Simulation summary

[Ni(H2O2)(O2)(H2O)4]⁺ in aqueous solution, octahedral, quartet, ligand bound by 1 O and 1 OH, protonated at O and coordinated O; ligand, in any protonation state: peroxide by B3LYP-D4/C-PCM with no outer waters (remark: a ligand is largely a radical, so the oxidation state is only formal) -> highest normal-mode frequency (harmonic) 3822 cm^-1
aqueous [WO2(C2HO4)2(C2H2O4)(H2O)], distorted octahedral, singlet, ligand bound by 3 carboxyl O, protonated at carboxyl O ×4; ligand, in any protonation state: oxalate by B3LYP-D4/C-PCM with no outer waters -> highest normal-mode frequency (harmonic) 3798 cm^-1
[WF3(OH)(H2O)2]⁰(aq), oct., spin mult. 3 by B3LYP-D4/C-PCM with no outer waters -> highest normal-mode frequency (harmonic) 3806 cm^-1
[Sb(C6H4O7)(H2O)2]⁻ anion in water, roughly square pyramidal, singlet, ligand bound by 1 alcohol O and 2 carboxyl O; ligand, in any protonation state: citrate by B3LYP-D4/C-PCM with no outer waters -> highest normal-mode frequency (harmonic) 3818 cm^-1
[Ce(C2H6O2)(H2O)6]3+ in water, distorted square antiprismatic, doublet, ligand bound by 2 alcohol OH, protonated at coordinated alcohol O ×2; ligand, in any protonation state: ethylene glycol by B3LYP-D4/C-PCM with no outer waters -> highest normal-mode frequency (harmonic) 3837 cm^-1
[Al(C2H4NO2)(H2O)4]2+ in water, octahedral, singlet, ligand bound by 1 amine N and 1 carboxyl O; ligand, in any protonation state: glycinate by B3LYP-D4/C-PCM with no outer waters -> highest normal-mode frequency (harmonic) 3803 cm^-1
aqueous [Hg(SO4)2(H2O)4]²⁻, octahedral, singlet, ligand bound by 2 sulfuryl O; ligand, in any protonation state: sulfate by B3LYP-D4/C-PCM with no outer waters -> highest normal-mode frequency (harmonic) 3802 cm^-1
[Sb(C2H3O2)2(OH)(H2O)]⁰(aq), seesaw, singlet, ligand bound by 2 carboxyl O; ligand, in any protonation state: acetate by B3LYP-D4/C-PCM with no outer waters -> highest normal-mode frequency (harmonic) 3792 cm^-1
[V(C6H5O7)(H2O)3]⁰(aq), octahedral, triplet, ligand bound by 1 alcohol O and 2 carboxyl O, protonated at carboxyl O; ligand, in any protonation state: citrate by B3LYP-D4/C-PCM with no outer waters -> highest normal-mode frequency (harmonic) 3818 cm^-1
[V(C4H4O6)(H2O)4]⁺ in aqueous solution, octahedral, triplet, ligand bound by 1 alcohol O and 1 carboxyl O, protonated at alcohol O and carboxyl O; ligand, in any protonation state: L-tartrate by B3LYP-D4/C-PCM with no outer waters -> highest normal-mode frequency (harmonic) 3817 cm^-1
[Ag(CH2N5)(OH)]⁻ anion in water, linear, singlet, ligand bound by 1 ring N; ligand, in any protonation state: 5-aminotetrazolate by B3LYP-D4/C-PCM with no outer waters -> highest normal-mode frequency (harmonic) 3799 cm^-1
[Sc(C2HO4)(H2O)5]2+ in water, distorted pentagonal bipyramidal, singlet, ligand bound by 2 carboxyl O, protonated at carboxyl O; ligand, in any protonation state: oxalate by B3LYP-D4/C-PCM with no outer waters -> highest normal-mode frequency (harmonic) 3836 cm^-1
aqueous [WF2(OH)4]²⁻, octahedral, triplet by B3LYP-D4/C-PCM with no outer waters -> highest normal-mode frequency (harmonic) 3787 cm^-1
aqueous species TaO(C2H4NO2)(OH)4²⁻, distorted octahedral, singlet, ligand bound by 1 amine N; ligand, in any protonation state: glycinate by B3LYP-D4/C-PCM with no outer waters -> highest normal-mode frequency (harmonic) 3830 cm^-1
[Ga(C2H3O2)3(H2O)3]⁰(aq), octahedral, singlet, ligand bound by 3 carboxyl O; ligand, in any protonation state: acetate by B3LYP-D4/C-PCM with no outer waters -> highest normal-mode frequency (harmonic) 3777 cm^-1
[Ti(C2H5O7P2)(OH)(H2O)3]⁻ anion in water, octahedral, doublet, ligand bound by 2 phosphoryl O, protonated at alcohol O and phosphoryl O; ligand, in any protonation state: 1-hydroxyethane-1,1-diphosphonate by B3LYP-D4/C-PCM with no outer waters -> highest normal-mode frequency (harmonic) 3842 cm^-1
aqueous species Pb(C6H4O7)(H2O)²⁻, distorted seesaw, singlet, ligand bound by 1 alcohol O and 2 carboxyl O; ligand, in any protonation state: citrate by B3LYP-D4/C-PCM with no outer waters -> highest normal-mode frequency (harmonic) 3815 cm^-1